Simulation summary

Formula; Case; Method; Remark; Adsorption energy (negative if bound) [eV]
Si(OEt)4 adsorbed on Ge(100)-(2×1), with one OH and one H on each dimer, and every OH on the same side of the row; coverage 0.78 per nm², intact; rev-vdW-DF2//r2SCAN+rVV10; not checked against measurements; -0.97